First-principles data

formula & case & functional & remark & Al 2p3/2 BE shift from the substrate signal [eV] & initial-state term of ΔE_B(Al 2p3/2) relative to the substrate line [eV] & relaxation contribution to the Al 2p3/2 chemical shift with respect to the substrate peak [eV] \\
\hline
clean (10-10)-oriented AlN surface & surface Al atom (bonded to 3 N, and to C of the adsorbate; level with the adsorbate-free surface's top heavy atom; one of 2 alike) beside adsorbed RuCp2 (with a ligand detached from its metal), surface coverage 1.08 nm⁻² & r2SCAN ΔSCF on r2SCAN+rVV10 geometries & its lab check passed, but had no case like this; partly dissociated, with a bond stretched by over 18% & 0.39 & 0.49 & -0.10 \\